crystal	symmetry	case	functional	remark	electron work function [eV]
(112̄0) ZrV₃C₄ surface	#166	4.5 Å thick layer	HSE12s	-	4.08
Mn6FeCo5	Immm	(001) surface, 5.9 Å film	HSE06	doubtful	3.81